Simulation summary

DFT (LDA) predicts that Se$_6$TeV$_2$ in P$\bar{3}$1m, no. 162 (in the unit cell of Sn$_2$TeSe$_6$) has a density of electronic states g(E) within roughly 0.2 eV on either side of the Fermi level of 1.154 states/eV per atom, a degree of spin polarisation around E$_F$ of 92.39 % and a largest on-site spin moment of 1.235 μ_B.

DFT (r2SCAN) predicts that BaAuP in P-6m2 (+1% uniaxial strain along [0001]) has a density of electronic states g(E) within roughly 0.2 eV on either side of the Fermi level of 0.101 states/eV per atom, an energy relative to the unstrained structure of 0.537 meV/atom and a uniaxial normal stress (compression negative) of 0.805 GPa.